First-principles data

PET-OMAD-S (machine-learned potential) gives ScAgO2 (P63/mmc) (+1% biaxial strain in the (0001) plane, other dimensions held) an energy relative to the unstrained cell of 2.259 meV/atom and a mean in-plane stress, positive in tension of 2.614 GPa.
LDA predicts that Sn3S2Se4 (P-3m1, No. 164) (+4.5% biaxial strain parallel to (0001)) (remark: doubtful: it relaxed to a cell whose proportions differ from the given one's by over 8%) has an energy relative to the unstrained cell of 30.33 meV/atom and a mean in-plane stress, positive in tension of 4.101 GPa.
PET-MAD-S 1.6+D3(BJ) (machine-learned potential) predicts that ordered In0.5Al0.5N (R-3m, No. 166) (-0.8% biaxial strain parallel to (11-20)) has an energy relative to the unstrained cell of 2.123 meV/atom and a mean in-plane stress, positive in tension of -4.183 GPa.
MACE-MPA-0 (machine-learned potential) gives rhombohedral LaFeO3 (R-3c) (+1.2% biaxial strain in the (0001) plane) an energy relative to the unstrained cell of 3.883 meV/atom and a mean in-plane stress, positive in tension of 4.069 GPa.
MACE-MPA-0 (machine-learned potential) gives the Lu-Pd-Ag compound Lu2PdAg (P4/mmm, No. 123) (uniaxially strained by +0.5% along [110]) an energy relative to the unstrained cell of 0.145 meV/atom and a uniaxial stress, positive in tension of 0.427 GPa.
PBEsol gives Ca2LaNbO6 (R3) (-1% biaxial strain in the (0001) plane) an energy relative to the unstrained cell of 2.205 meV/atom and a mean in-plane stress, positive in tension of -2.514 GPa.
SevenNet-0 (machine-learned potential) gives the Yb-Ni-Cd compound YbNi4Cd (F-43m, No. 216) (-2% biaxial strain parallel to (111)) an energy relative to the unstrained cell of 7.903 meV/atom and a mean in-plane stress, positive in tension of -4.761 GPa.
r2SCAN+rVV10+SOC predicts that PbSnSSe (P2/m, No. 10) (-0.8% biaxial strain parallel to (010)) has an energy relative to the unstrained cell of 1.152 meV/atom and a mean in-plane stress, positive in tension of -0.885 GPa.
r2SCAN gives tetragonal lead(II) titanate (P4mm, No. 99) (uniaxially strained by +0.75% along [110]) an energy relative to the unstrained cell of 0.447 meV/atom and a uniaxial stress, positive in tension of 1.072 GPa.
MACE-MPA-0+D3(BJ) (machine-learned potential) predicts that caesium lead bromide (CsPbBr3) (R-3c, No. 167) (+3% biaxial strain parallel to (0001)) has an energy relative to the unstrained cell of 7.534 meV/atom and a mean in-plane stress, positive in tension of 0.991 GPa.
PBEsol gives cesium strontium fluoride (Cs2SrF4) (I4/mmm, No. 139) (+0.5% biaxial strain parallel to (001)) an energy relative to the unstrained cell of 0.254 meV/atom and a mean in-plane stress, positive in tension of 0.343 GPa.
PET-OMat-S (machine-learned potential) gives the Ta-Cr-Fe compound Ta2CrFe (Fm-3m, No. 225) ((001)-plane biaxial strain: +3%, cell clamped out of plane) an energy relative to the unstrained cell of 39.72 meV/atom and a mean in-plane stress, positive in tension of 13.67 GPa.